## a-InGaZnO$_{4}$ with 6.9 OH/nm², reaction O-H* + O-WF5* → (O)2WF4* + HF (later ligand exchange; following O-H* + WF6 → O-WF5* + HF; the grafted W is bonded to one O and one OH of the surface), 1.16 nm² surface cell
ωB97M-V//r2SCAN+rVV10 results
remark: not checked against measurements; one patch of a glass that a learned potential made
reaction energy to the separated products: 0.42 eV
reaction energy to the adsorbed products, before desorption: 0.21 eV
energy required to desorb the gaseous product: 0.21 eV

## Cu(111) (clean surface), tetrakis(ethylmethylamido)hafnium adsorbed, 1.48 nm² supercell
rev-vdW-DF2//r2SCAN+rVV10 results
remark: this method missed its lab check on desorption
energy of molecular adsorption, with negative values meaning bound: -1.32 eV

## gaseous SnClBr, name: bromochlorotin
ωB97X-D3(BJ) results
harmonic frequency 1 of 3 (lowest to highest): 107 cm-1
harmonic frequency 2 of 3 (lowest to highest): 261 cm-1
harmonic frequency 3 of 3 (lowest to highest): 364 cm-1

## SiI$_{4}$* → SiI$_{3}$* + I* on Si-terminated tetragonal MoSi$_{2}$(112) with 7.3 preadsorbed Si atoms/nm², surface cell area 1.24 nm²
rev-vdW-DF2 results
remark: this method missed its lab check on clean surfaces' barriers; the search may have missed a lower arrangement of the layer
forward activation barrier from the adsorbed reactant: 0.32 eV
E$_{a}$,app (from the gas-phase reactant): -0.58 eV

## gas-phase dissociative ionization e⁻ + SiMe(OH)3 → Si(OH)3 + CH3⁺ + 2 e⁻
CCSD(T)//ωB97X-D3(BJ) results
remark: not checked against measurements
thermochemical threshold at 0 K: 13.96 eV

## aqueous conversion of [FeCl3(OH)]⁻ (tetrahedral, sextet) to [FeCl3(OH)(H2O)]⁻ (trigonal bipyramidal, sextet), liquid water as the balancing species
PBE0-D3(BJ)/SMD//B3LYP-D4 with no outer waters results
remark: not checked against measurements
standard ΔG at 25 °C: 22.8 kJ/mol

## H-covered Si(110), reaction Si2H6(g) + H* → SiH3* + SiH4(g) (exchange with a surface group; the molecule's Si atom gives one of its own H atoms to the leaving group, and takes the surface's) at a surface Si atom, 1.25 nm² cell
transition-state theory on ωB97M-V//r2SCAN+rVV10 with a CCSD(T) cluster correction results
remark: not checked against measurements
log rate (base 10, s⁻¹ per free site) with the gas at 1 Torr as the initial state, at 400 °C: -10.0
log rate (base 10, s⁻¹ per free site) with the gas at 1 Torr as the initial state, at 600 °C: -7.0
log rate (base 10, s⁻¹ per free site) with the gas at 1 Torr as the initial state, at 800 °C: -5.0
log rate (base 10, s⁻¹ per free site) with the gas at 1 Torr as the initial state, at 1000 °C: -3.6
log10[k(400 °C)/s⁻¹], starting from the adsorbed state: -2.2
log10[k(600 °C)/s⁻¹], starting from the adsorbed state: 1.1

## interstitial hydrogen in amorphous In$_{2}$O$_{3}$, electron chemical potential at the CBM, ½H$_{2}$ as the reservoir
HSE results
remark: a learned potential made the glass; not checked against measurements
standard deviation over samples of the lowest formation energy among all sites, charge +1: 0.10 eV
standard deviation of the per-sample minimum formation energy over sites for q = -1 (non-hydride configurations excluded at q = -1): 0.25 eV

## otherwise uncovered (11$\bar{2}$0) surface of GaN, reaction NH2* → NH* + H* (decomposition of an adsorbed fragment; the group's H moves to a surface N atom that is three or more bonds from its site, and its N atom bonds to a surface Ga atom that is two bonds from its site) at two bonded surface atoms (Ga-NH2 and N-H), 1.14 nm² surface cell
r2SCAN+rVV10 results
zero-point energy correction to the activation energy: -0.12 eV
zero-point energy correction to the reaction energy: -0.02 eV

## MgAl$_{2}$O$_{4}$ spinel, As$_{\mathrm{O}}$, μ$_{i}$ = μ$_{i}$(pure element) for every species
r2SCAN with HSE06 band edges results
remark: not checked against measurements
defect formation energy with E$_{F}$ halfway between the VBM and CBM: 10.30 eV
preferred defect charge q with the electron chemical potential at mid-gap: 1 e

## V_O near the a-HfO$_{2}$/a-InGaZn$_{4}$O$_{7}$ interface, site in the amorphous InGaZn$_{4}$O$_{7}$ film, 2.9 Å off interface 2, bonds to 1 gallium and 3 zinc
HSE results
remark: one site in one model; this method missed its lab check
isotropic Zn-67 hyperfine coupling constant of the atom with the largest spin density, charge state +1: 431.9 MHz

## cubic diamond (C), Cu$_{\mathrm{C}}$, total spin moment of 2 μB in the -1 charge state and 1 μB in the -2 charge state
HSE results
total mass-weighted distortion ΔQ (-1/-2): 0.74 amu^½ Å
maximum displacement of any atom between the q = -1 and q = -2 geometries: 0.07 angstrom

## alpha-AlF$_{3}$, Ti$_{\mathrm{i}}$
r²SCAN results
remark: the spin is unsure; a lower state may be missing; the guest may have taken a host atom's site
N$_{unpaired}$ (q = +4): 0.0

## aqueous cleavage of the Si-N bond of Si(NH2)3-NH2 (a cluster model of silicon nitride) by water (helped by NH4⁺), extra explicit waters: 3, etchant: 1 M, mechanism: associative, path: alternative to the lowest found
r2SCAN-D4/SMD//B3LYP-D4 results
remark: this method missed its lab check; ωB97M-V's Si-N barriers are far below those from measured etch rates
maximum Gibbs energy rise from the reactants or any minimum to a later transition state at 25 °C: 39.8 kJ/mol

## gaseous Hf(SH)⁺, singlet, cation of: (sulfanyl)hafnium
ωB97X-D3(BJ) results
zero-point energy correction: 0.212 eV

## gaseous BF3⁻, doublet, anion of: boron trifluoride
ωB97X-D3(BJ) results
remark: the ion is at best metastable
zero-point energy correction: 0.266 eV

## N atom transfer from adsorbed CH$_{3}$N to the Si-terminated C54-TiSi$_{2}$(111) surface, leaving CH$_{3}$*
harmonic transition-state theory on RPBE//rev-vdW-DF2 results
remark: a lower minimum than the products' lies just after the saddle
log10 of the backward rate constant in site⁻¹ s⁻¹ at 300 °C and unit coverages: -3.2

## theta-Al$_{2}$O$_{3}$ in No. 12, V$_{\mathrm{O}}$, charge-state-specific ground-state geometry
HSE results
remark: the supercell may bias an open shell's anisotropy; a charge isn't stable at this strain; not checked against measurements
ε(0/-1) − E$_{VBM}$ at +2% biaxial (001) strain: 6.443 eV

## α-cristobalite SiO$_{2}$(101) with single silanols (one OH per surface Si) at 4.9 per nm², reaction O-InMe2* + NH3 → O-InMe(NH2)* + CH4 (co-reactant's ligand exchange; following O-H* + InMe3 → O-InMe2* + CH4; the grafted In is bonded to one O and one OH of the surface), 1.63 nm² surface cell
r2SCAN+rVV10 results
length of the newly formed In-N bond in the product: 2.09 angstrom
length of the newly formed H-O bond in the product: 1.03 angstrom

## the reaction CH3C(O)CHCHCHC* → CH3C(O)CHCCHC* + H* on Ru(0001)
rev-vdW-DF2 results
remark: this method missed its lab check
forward activation barrier from the adsorbed reactant: 0.33 eV

## amorphous multicomponent oxide with In, Ga and Zn cations in a mole ratio of 2:1:1, In atom (bonded to 6 O; 2.81 Å from the defect) at interstitial H (charge +1; as a hydroxyl; nearest metals In at 2.5 Å, Ga at 2.7 Å, In at 2.7 Å, In at 2.8 Å and In at 3.1 Å)
LAK on r2SCAN geometries results
remark: such values missed their lab check, which had only other elements; a learned potential made the glass
¹¹⁵In quadrupole coupling C_Q (eQV_zz/h): -213 MHz

## reaction cyclo[C(CH2CH3)CH2CH2CHCH]* → EtCpH* + H* on Ni(111), EtCpH: 1-ethylcyclopentadiene
r2SCAN+rVV10//rev-vdW-DF2 results
remark: not checked against measurements
reaction energy for separately adsorbed reactants and products: -0.28 eV

## cubic Nb in No. 229, Mo$_{\mathrm{Nb}}$
r2SCAN + defect scattering theory results
residual resistivity per atomic percent in the dilute limit: 0.466 μΩ cm per at.%

## ScCu2 in I4/mmm, r2SCAN structure
LAK + Boltzmann transport with a constant mean free path results
remark: the same calculation in r2SCAN missed its lab check
normal Hall coefficient at 295 K (low field along a, negative for n-type conduction): -1.49 ×10⁻¹⁰ m³/C
initial slope dρ_H/dB of the ordinary Hall resistivity at 295 K for B ∥ c (negative if electron-like): 2.58 ×10⁻¹⁰ m³/C
direction-averaged initial slope dρ_H/dB of the ordinary Hall resistivity at 295 K (negative if electron-like): -0.132 ×10⁻¹⁰ m³/C